Computed values

| Crystal | Space group | System | Method | Remark | Result |
|---|---|---|---|---|---|
| Sc2Hf4AsP | C2/m | 2 + 2 superlattice | DFT-r2SCAN | - | ΔHf -0.77 eV per atom |
| TiTaCo | Fmmm, orthorhombic | - | MACE-MPA-0 (machine-learned potential) | - | bulk modulus K 169 GPa |
| MoWRhCo | Pmmm | 2 + 2 superlattice | DFT-r2SCAN | - | atomic volume 13.7 Å³/atom |
| Fe₄Ni₂AlGa | P4̄m2, tetragonal | 2 + 2 superlattice | DFT (LDA) | - | calculated E_gap 0.00 eV |
| Ba4Pt2CuAu | R3m | 2 + 2 superlattice | DFT-PBEsol | - | electronic density of states near the Fermi level (within about 0.4 eV) 0.726 states/eV per atom |
| Ta₅VPd₂ | P4̄m2, tetragonal | - | DFT-PBEsol | - | atomic volume 16.4 Å³/atom |
| SrMgSb | I4/mmm, tetragonal | - | SOGGA | - | calculated E_gap 0.00 eV |
| NiPdAl | P4/nbm | 2 + 2 superlattice | DFT-HSE06 | - | electronic density of states near the Fermi level (within about 0.4 eV) 0.328 states/eV per atom |
| SrH₂S₂ | - | sheet | HSE06+BSE | - | Eb^exc of the direct-exciton ground state 1.880 eV; lowest optically allowed excitonic transition energy 3.036 eV |
| FeNiZn₄CdAg | Pmmm, orthorhombic | 1 + 1 superlattice | DFT-PBEsol | - | average distance d_avg from Ag to the 12 nearest atoms 2.681 angstrom |
| Li2SiS3 | Cc | - | DFT (LDA) | doubtful: it includes the strain energy of another functional's geometry | ΔHf -1.16 eV per atom |
| Ti₂AgAu | Pmm2, orthorhombic | 1 + 1 superlattice | MACE-MPA-0 (machine-learned potential) | - | θD from elastic constants 244.9 K |
| D019 MoIr₃ | - | - | DFT-PBEsol | - | ΔHf -0.36 eV per atom |
| BaAgS2 | Cmcm | - | TM | - | calculated E_gap 0.00 eV |
| Mo₂Ni₃Pt₃ | R3̄m, rhombohedral | 1 + 1 superlattice | DFT-HSE06 | doubtful | highest spin moment of any atom 1.861 μB |
| TaMnO₂F₄ | P4/mmm, tetragonal | 1 + 1 superlattice | PET-OMat-S (machine-learned potential) | - | single-crystal elastic constant C44 33.05 GPa; Hill-averaged Poisson ratio 0.292; polycrystalline longitudinal sound velocity 6.400 km s⁻¹; transverse wave speed cT in a polycrystalline solid 3.467 km s⁻¹; θD from elastic constants 462.7 K |